DFT results

O(2×2)/Ru(0001) surface with hcp-site O at 1/4 ML coverage, Co atom (bonded to 7 C, and to 2 Ru of the surface) of intact adsorbed CoCp(CO)2, coverage 0.99 per nm² | r2SCAN+rVV10 | shortest bond length Co-C: 1.88 Å | longest bond length Co-C: 2.09 Å | shortest bond length Co-Ru (to the surface): 2.60 Å | longest bond length Co-Ru (to the surface): 2.61 Å | height above the adsorbate-free surface's top heavy atom: 1.1 Å
ZB GaAs, V_Ga–O_As complex, charge -1, spin 1/2, about Cs symmetry, nucleus: As with 4 Ga at 2.45 to 2.47 Å, 4.16 Å from the atom with the most spin, mean of 2 alike, the higher in isotropic coupling's size of 2 such | DD-PBE0 on HSE06 geometries (remark: rough, as it's sensitive to the k-mesh) | quadrupole coupling eQVzz/h of ⁷⁵As: -6.31 MHz
F_Ti in γ-TiAl(110) (Al termination, site depth 1.3 Å), indices of the four-atom cell, F relaxes off the site | r2SCAN+rVV10 on rescaled rev-vdW-DF2 geometries (remark: the same calculation in rev-vdW-DF2 missed its lab check on pure metals; the slab may have a lower magnetic state; metastable, as a structure with a displaced host atom lies lower) | substitution energy (F taken from gaseous HF minus ½ H2, Ti returned to solid Ti): 0.33 eV | segregation energy (from the like site 4.2 Å deep, negative if this site is favored): -1.31 eV
wurtzite AlN with 4.17% Zn and 4.17% Zr on the cation sublattice, stress-free, one quasi-random Al44Zn2Zr2N48 cell, single domain | r2SCAN meta-GGA (remark: not checked against measurements) | piezoelectric constant e33: 1.60 C/m² | piezoelectric constant e31: -0.59 C/m² | piezoelectric constant e15: -0.31 C/m² | piezoelectric constant e31,f of a clamped film: -1.10 C/m²
hydrogenated amorphous silicon carbon nitride (SiCN:H) with 39 at.% H (model composition Si36N22C28H54), reaction Si-C + CH3OH → Si-OCH3 + H-C of one molecule with one Si-C bond, at one 1.9 Å bond picked as typical, with the attacked Si bonded to 1 N and 3 C, and the leaving C to 1 H and 3 Si at angles of 104°, 110° and 121° to the bond | r2SCAN on r2SCAN+rVV10 geometries (remark: the same calculation in r2SCAN+rVV10 missed its lab check on reaction energies; the glass is a bond-switching model) | reaction energy (from the free gas and the empty glass, negative if favourable): 2.00 eV
CNH adsorbed on Al-terminated RuAl(100) | rev-vdW-DF2 (remark: this method missed its lab check) | formation energy (against CH4(g), NH3(g) and H2(g)): 2.01 eV
low-density amorphous InGaZnO4 (5.24 g/cm³) with an O vacancy, 168-atom sample no. 5 | r2SCAN meta-GGA (remark: a learned potential made the glass; not checked against measurements; the RPA puts such levels lower in energy; corrected for the glass's own relaxation) | transition level below conduction band (+2/0, between each charge's most stable site): -0.44 eV
gas-phase dissociation InMe2(vinyl) → InMe(vinyl) + CH3 | CCSD(T)//ωB97X-D3(BJ) (remark: not checked against measurements) | bond dissociation energy at 0 K: 2.74 eV
hexagonal La2O3, B–vacancy pair moving on the La sublattice, path: the lowest for long-range travel within one plane, charge -3 | r2SCAN meta-GGA (remark: not checked against measurements) | migration barrier: 1.49 eV
gaseous SiBr(CH3)3, 10 Pa in 100 Pa of N2 | unimolecular rate theory on ωB97M-V//PBE0-D3(BJ) (remark: this method missed its lab check on main-group rates; faster routes may be missing) | log10 of the total one-step unimolecular decomposition rate in s⁻¹ (100 °C): -28.6 | log10 of the total one-step unimolecular decomposition rate in s⁻¹ (200 °C): -19.7 | log10 of the total one-step unimolecular decomposition rate in s⁻¹ (300 °C): -13.9 | log10 of the total one-step unimolecular decomposition rate in s⁻¹ (400 °C): -9.8 | temperature at which the total one-step unimolecular decomposition rate reaches 0.01 s⁻¹: 700 °C
α-quartz SiO2 [P3221], B on Si's site next to interstitial Cu, charge +1, C1 symmetry, local vibrational mode: the 3rd highest of 3, in a phonon gap | r2SCAN meta-GGA (remark: its lab check passed, but had no case like this) | isotope shift of the harmonic wavenumber (¹⁰B in place of ¹¹B at the defect's B): 7.4 cm-1
amorphous indium gallium zinc oxide with an atomic ratio of In:Ga:Zn = 1:1:2, O atom (bonded to 1 In and 2 Ga; 3.40 Å from the defect) at an O vacancy holding two H (charge +2; as one H on metal and a hydroxyl; the missing O was bonded to 1 In and 3 Zn; nearest metals Zn at 2.0 Å, Zn at 2.0 Å, In at 2.1 Å, Zn at 2.4 Å and Zn at 3.6 Å) | LAK on r2SCAN geometries (remark: such values missed their lab check; a learned potential made the glass) | quadrupole coupling C_Q of ¹⁷O: 3.72 MHz
chlorine-terminated Si0.5Ge0.5 (100) in the 2×1 reconstruction with singly capped dimer atoms, one impact of a neutral 25 eV Ar atom, incident along the normal, aimed at a point 0.1 Å from the middle of the widest gap between the top atoms, on a line that passes 1.85 Å from Ge 1.2 Å below the top and 0.23 Å from Ge 2.5 Å below the top, slab at 0 K, depths below the host's highest atom, negative above it | r2SCAN molecular dynamics (remark: one trajectory, not a mean) | kinetic energy of the projectile (at 1.2 fs): 25.03 eV | kinetic energy of the projectile (at 7.1 fs): 24.98 eV | kinetic energy of the projectile (at 13 fs): 24.73 eV | kinetic energy of the projectile (at 19 fs): 24.19 eV | kinetic energy of the projectile (at 25 fs): 23.85 eV | kinetic energy of the projectile (at 31.1 fs): 24.04 eV
Mo(110) whose terrace holds 3.6 Cl atoms per nm², etch step *MoCl3 + *Cl → MoCl4(g) (the Mo is an adatom, and takes Cl from the terrace), 1.12 nm² cell | RPBE//r2SCAN+rVV10 (remark: not checked against measurements; the open-shell product is less sure) | overall barrier (largest rise from any state to a later one, desorption included): 3.24 eV
scission of CH2CCHCCH* into CHCCHCCH* and H* on the (011) face of PtSi terminated by Si (axes b < a < c) | optB88-vdW//rev-vdW-DF2 (remark: not checked against measurements) | reaction energy (each species adsorbed separately): 0.17 eV
bare W(110), WOCl4 adsorbed on a full inhibitor layer of butanethiol (bound by BuSH → C4H9* + S* + ½ H2; 2.7 per nm²), 1.48 nm² cell, gas at 10 Pa | transition-state theory on rev-vdW-DF2//r2SCAN+rVV10 (remark: not checked against measurements; each molecule is taken to wait as the bound ion; the adsorbed precursor is ionized, so this holds only at about one per cell; with estimated vibrations) | log10 of the equilibrium fractional coverage by the intact molecule, ignoring reactions (400 °C): -3.5